First-principles data

r2SCAN-D4/SMD//B3LYP-D4 gives the aqueous cleavage of the In-O bond of In(OH)2(H2O)-OZn(OH)(H2O)2 (a cluster model of an oxide of In, Ga, Zn or Sn, such as IGZO or ITO) by H3PO4 (3 further explicit waters, etchant at 1 mol/L, a path on which the metal first binds the new group) (remark: this method missed its lab check; the change with temperature is unreliable; the metal has fewer neighbors than in many solids, so may react far more easily than its film; the metal may hold too few waters; ωB97M-V's barriers on metals are below measured ones; forms with a further bridge, which can be much lower, were left out) a log10 of the Eyring rate per bond in s⁻¹ (80 °C, 1 mol/L of etchant) of 8.9 and a log10 of the Eyring rate per bond in s⁻¹ (160 °C, 1 mol/L of etchant) of 9.7.
HSE06 + transition-state theory with r2SCAN prefactors gives vacant O site in amorphous InGaZnO4 (270 K/ps quench) (168-atom model no. 8) (remark: a learned potential made the glass; not checked against measurements; corrected for the glass's own relaxation) a log10 of the defect's diffusivity in cm²/s (at 100 °C, Fermi level at the conduction band minimum, with trapping at charge 0) of -19.4, a log10 of the defect's diffusivity in cm²/s (at 200 °C, Fermi level at the conduction band minimum, with trapping at charge 0) of -15.7, a log10 of the defect's diffusivity in cm²/s (at 300 °C, Fermi level at the conduction band minimum, with trapping at charge 0) of -13.3 and a log10 of the defect's diffusivity in cm²/s (at 400 °C, Fermi level at the conduction band minimum, with trapping at charge 0) of -11.6.
PBE0-D3(BJ)//ωB97X-D3(BJ) gives the process RhF6(g) + e⁻ → RhF5(g) + F⁺(g) + 2e⁻ (remark: not checked against measurements) a thermochemical threshold energy at 0 K of 19.36 eV.
r2SCAN+rVV10 gives the reaction O-H* + Mo(PhEt)2 → O-Mo(PhEt)(PhEt·H)* (Mo(PhEt)2 = bis(ethylbenzene)molybdenum) at a full inhibitor layer of trimethoxy(propyl)silane (bound by Si(nPr)(OMe)3 + H* → SiC5H13O2* + CH4O; 2.8 per nm²) on amorphous SiO2 with 4.1 OH per nm² (1.45 nm² cell) (remark: an unconfirmed saddle; one patch of a glass that a learned potential made; the slab has a lower form) a reacting H-C distance at the transition state of 2.71 Å, a reacting Mo-O distance at the transition state of 2.77 Å, a reacting O-H distance at the transition state of 1.37 Å and a reacting Mo-C distance at the transition state of 2.94 Å.
scalar-relativistic ωB97M-V gives an isolated system of one neutral ruthenium atom and one neutral mercury atom (ΔE = E_pair − ΣE_atom, lowest electronic state identified) (remark: not checked against measurements) an interaction energy (0.9 Å apart) of 446.3 eV, an interaction energy (1 Å apart) of 277.3 eV, an interaction energy (1.1 Å apart) of 177.4 eV, an interaction energy (1.2 Å apart) of 115.9 eV, an interaction energy (1.3 Å apart) of 76.59 eV and an interaction energy (1.4 Å apart) of 50.93 eV.
r2SCAN gives substitutional Cd on the Sc site (Cd_Sc) in L12 scandium trialuminide (remark: not checked against measurements) an isotropic principal value of the elastic dipole (positive if it expands the crystal) of 3.2 eV.
r2SCAN-D4/SMD//B3LYP-D4 predicts that wet-chemical oxidation by aqueous HO2⁻ of the Si-H bond in Si(OH)3-H (stepwise oxidative pathway, 1 M etchant, 3 added explicit waters) (remark: this method missed its lab check) has a Gibbs energy barrier at 25 °C (largest rise from the reactants or any minimum reached first) of 29.4 kJ/mol and a log10 of the Eyring rate per bond in s⁻¹ (25 °C, 1 mol/L of etchant) of 7.6.
transition-state theory on rev-vdW-DF2//r2SCAN+rVV10 gives bis(ethylcyclopentadienyl)ruthenium adsorbed on a full inhibitor layer of (dimethylamino)trimethylsilane (bound by SiMe3(NMe2) + H* → SiC3H9* + C2H7N; 3.4 per nm²) on dimerized Si(100)-(2×1) slab bearing one OH per dimer along one side of the row and one H per dimer along the other (1.18 nm² surface unit cell) (remark: not checked against measurements; crowded by its periodic images; with estimated vibrations) a log10 of the rate constant of molecular desorption in s⁻¹ (150 °C) of 12.4.
r2SCAN gives the exchange of a solute Zn atom with a neighboring Ru vacancy in hexagonal ruthenium metal (Ru) in P6_3/mmc, hexagonal (jump distance 2.7 Å, fractional displacement (1, 1, 0)) (remark: not checked against measurements) an energy barrier of 0.87 eV.
r2SCAN+rVV10 gives the reaction Ge-H* + Hf(NMe2)4 → Ge-NMe2* + HfH(NMe2)3 (ligand's swap with surface hydrogen) on 2×1-reconstructed Ge(100) with each dimer atom terminated by one H (surface cell area 1.28 nm²) a length of the new Ge-N bond in the product of 1.86 Å.
ωB97M-V//ωB97X-D3(BJ) predicts that the gas-phase dissociative electron attachment e⁻ + Ir(hfac)(CO) → Ir(hfac)⁻ + CO (hfac: hexafluoroacetylacetonato) (remark: not checked against measurements; spin-contaminated) has a thermochemical threshold energy at 0 K of 1.05 eV.
transition-state theory on HSE06-D3(BJ)//r2SCAN+rVV10 predicts that the reaction SiH2Cl* + H* → SiH2* + HCl(g) (elimination from an adsorbed fragment; the group's Cl leaves with the other site's H, and its Si atom bonds to that site) at an atom of a step's edge and a top atom bonded to it (C-SiH2Cl and Si-H) on otherwise H-covered 4H-SiC(0001) with bilayer steps (2.62 nm² cell) (remark: not checked against measurements) has a log10 of the rate constant of crossing the barrier in s⁻¹ (from the start of the path, 1100 °C) of 3.9, a log10 of the rate constant of crossing the barrier in s⁻¹ (from the start of the path, 1350 °C) of 5.5 and a log10 of the rate constant of crossing the barrier in s⁻¹ (from the start of the path, 1600 °C) of 6.7.